First-principles data

Au (Im3̄m) | MS2 | density of states within about 0.2 eV of the Fermi level 0.278 states/eV per atom | mean Fermi velocity 14.18 10⁵ m/s
HfVSi₂ (Pmmm) | DFT-PBEsol | density of states within about 0.2 eV of the Fermi level 0.704 states/eV per atom
ZnAl (Pm-3m) | DFT-PBEsol | density of states within about 0.2 eV of the Fermi level 0.357 states/eV per atom | mean Fermi velocity 16.69 10⁵ m/s
HfTiN (Pmn2₁), under uniaxial strain of -0.8% in the [010] direction | DFT-PBE | density of states within about 0.2 eV of the Fermi level 0.475 states/eV per atom
NiCu (Pm3̄m) | BLYP (remark: doubtful) | density of states within about 0.2 eV of the Fermi level 1.183 states/eV per atom | spin polarisation near the Fermi level -49.61 %
CrB-type YSi (Cmcm), +2.4% biaxial strain in the (100) plane | DFT-PBE | density of states within about 0.2 eV of the Fermi level 0.588 states/eV per atom | mean Fermi velocity 4.048 10⁵ m/s | energy relative to the unstrained cell 13.33 meV/atom | mean in-plane stress, positive in tension 3.878 GPa
W₃GeSi₅ (Fmm2), under uniaxial strain of -3% in the [001] direction | WC (remark: doubtful) | density of states within about 0.2 eV of the Fermi level 0.083 states/eV per atom
Zn₂Bi (P6₃/mmc) | DFT-PBE | density of states within about 0.2 eV of the Fermi level 0.459 states/eV per atom